rhombohedral ordered Ta0.5Nb0.5Si (No. 166), pressure: 12 GPa
functional: r2SCAN meta-GGA
calculated band gap: 0.0 eV

trigonal CuGeSb2S5 (No. 156)
functional: revPBE
calculated band gap: 0.0 eV

orthorhombic SnGe2SiO8 (No. 44), pressure: 4 GPa
functional: HSE06@PBE
calculated band gap: 3.9 eV

trigonal W3MoS2Se6 (No. 156), under uniaxial strain of -2.4% in the [11-20] direction
functional: HSE06@PBE
calculated band gap: 1.1 eV

CuAu-ordered Ga0.5Al0.5N
functional: HSE06@PBE
calculated band gap: 4.2 eV

orthorhombic Hf4CN3 (No. 65), (001) biaxial strain, ε = +1%
functional: GGA-PBE
calculated band gap: 0.0 eV

rhombohedral ordered Mg0.4Zn0.6Se (No. 160)
functional: PW91
calculated band gap: 1.4 eV

tetragonal Sr2ZrSnO6 (No. 87), (100) biaxial strain, ε = -0.8%
functional: HSE06@PBE
calculated band gap: 6.1 eV

monoclinic Sn2GeSiO8 (No. 6), (001) biaxial strain, ε = +1.5%
functional: HSE06@PBE
calculated band gap: 2.8 eV

tetragonal Mn3FeNi12 (No. 123)
functional: GGA-PBEsol
calculated band gap: 0.0 eV

cubic C (No. 227), under uniaxial strain of +1.5% in the [001] direction
functional: GGA-PBE
calculated band gap: 3.9 eV
measured: unstrained C (diamond, Fd-3m): band gap = 5.4 eV (298 K)

tetragonal TiO2 (No. 141), cell parameters taken from HfO2
functional: GW (G0W0@PBEsol)
calculated band gap: 3.2 eV
measured: unstrained TiO2 (phase not stated): band gap = 3.0 eV (bulk)

tetragonal Pb3SnTi2O9 (No. 123)
functional: PBEsol0
calculated band gap: 3.6 eV

trigonal CoNiCu (No. 156), under uniaxial strain of -1.6% in the [11-20] direction
functional: GGA-PBE
calculated band gap: 0.0 eV

cubic NaLaHf2O6 (No. 225), pressure: 12 GPa
functional: GGA-PBE
calculated band gap: 2.9 eV

cubic Mg2OsH6 (No. 225), biaxially strained by +3% in the (111) plane, cell otherwise fixed
functional: GW (G0W0@PBE)
calculated band gap: 4.5 eV